First-principles data

Formula, Space group, Case, Functional, Remark, Result
Al2Ti2O7, C2/m, -, HSE06+BSE, -, lowest direct exciton binding energy 1.165 eV; E_opt (first bright exciton) 3.749 eV; refractive index at 589 nm including excitonic effects 2.057
Al3BN2P2, P3m1, -, PBEsol+D3(BJ), -, electronic DOS in a window of about ±0.2 eV centered on the Fermi energy 0.051 states/eV per atom
Cu3AgNb4O12, P1, at 7.5 GPa, DD-RSH-CAM, -, calculated lowest direct band-gap energy E_dir 2.548 eV
SiSbTe3, Cm, -, rev-vdW-DF2, -, electronic DOS in a window of about ±0.4 eV centered on the Fermi energy 0.430 states/eV per atom; relative energy taking the Cm atomic ordering with 33% unlike-species pairs as zero -0.001 meV atom⁻¹
Ag2CuAl, P4/mmm, -, DFT-HSE06, doubtful: it relaxed to a cell whose proportions differ from the given one's by over 8%; without LO-TO splitting, top zone-centre optical mode 239 cm⁻¹
NbPb2S5Se, P3m1, -, DFT-HSE06, -, electronic DOS in a window of about ±0.2 eV centered on the Fermi energy 0.209 states/eV per atom
LaLuCu2O6, R32, -, DFT-r2SCAN, -, lattice constant a 5.449 Å; c 12.84 Å; calculated density 8.101 g cm⁻³; ⟨d_NN⟩ 2.018 Å
Pb4CdS3Se2, I4/mmm, +2.4% uniaxial strain along [001], evGW0@r2SCAN, -, calculated bandgap energy 0.98 eV
Rh3Ni7, C2/m, +2% biaxial strain in the (100) plane, DFT-r2SCAN, -, calculated bandgap energy 0.00 eV
CoNi4Al5, P3m1, -1.2% biaxial strain in the (0001) plane, EAM (force field), doubtful: it relaxed to a cell whose proportions differ from the given one's by over 8%, strain energy 1.685 meV atom⁻¹; average in-plane stress (σ_xx + σ_yy)/2 (tensile > 0) -1.664 GPa
CrV3P4, Pm, -, DFT-PBEsol, -, mean distance between the vanadium site and the 6 closest atoms 2.400 Å
Ti4MoCu3, P4/mmm, -, DFT-r2SCAN, -, lattice constant a 3.134 Å; c 12.07 Å; calculated density 6.698 g cm⁻³; ⟨d_NN⟩ 2.674 Å; d_min(Cu–first shell) 2.663 Å; distance from Cu to its farthest first-shell neighbor 3.134 Å